r2SCAN+rVV10 run on HfCp(NMe2)3 adsorbed on hydroxylated bixbyite In2O3(111), with 3.4 bridging OH per nm², coverage 0.56 per nm², intact (remark: a bond of the surface opens) finished: energy cost of deforming the surface to its adsorbed geometry = 1.03 eV, adsorbate deformation energy = 1.74 eV, E_int between the deformed adsorbate and surface = -4.35 eV, E_ads,nl (nonlocal dispersion part of the adsorption energy) = -0.99 eV
r2SCAN+rVV10 run on SiHCl3 adsorbate on the Ti-terminated face of bare TiN(111), molecular adsorption, coverage 1.08 nm⁻² (remark: the slab's magnetism is unchecked; the slab's magnetism is probably much exaggerated; at best metastable, as a reacted form is lower in r2SCAN+rVV10) finished: energy cost of deforming the surface to its adsorbed geometry = 0.04 eV, adsorbate deformation energy = 0.02 eV, E_int between the deformed adsorbate and surface = -0.77 eV, E_ads,nl (nonlocal dispersion part of the adsorption energy) = -0.46 eV, zero-point vibrational energy difference upon adsorption = -0.01 eV, maximum harmonic frequency of the adsorbate = 2238 1/cm
r2SCAN+rVV10 run on NH2 adsorbed on bare β-Si3N4(10-10), coverage 0.76 per nm², intact (remark: a bond of the surface opens) finished: energy cost of deforming the surface to its adsorbed geometry = 1.02 eV, adsorbate deformation energy = 0.08 eV, E_int between the deformed adsorbate and surface = -5.85 eV, E_ads,nl (nonlocal dispersion part of the adsorption energy) = -0.06 eV, zero-point vibrational energy difference upon adsorption = 0.18 eV, maximum harmonic frequency of the adsorbate = 3684 1/cm
r2SCAN+rVV10 run on WCl5 on the bare Ta-terminated θ-TaN(0001) surface, molecular adsorption, coverage 1.12 nm⁻² (remark: partly dissociated, with a bond stretched by over 18%; the surface is metastable, as it has a lower form; at best metastable, as a reacted form is lower in r2SCAN+rVV10) finished: energy cost of deforming the surface to its adsorbed geometry = 0.30 eV, adsorbate deformation energy = 2.80 eV, E_int between the deformed adsorbate and surface = -9.90 eV, E_ads,nl (nonlocal dispersion part of the adsorption energy) = -0.91 eV, zero-point vibrational energy difference upon adsorption = 0.02 eV, maximum harmonic frequency of the adsorbate = 325 1/cm